[r2SCAN+U] TlMnAlF6 (#149): average volume per atom = 16.2 A^3/atom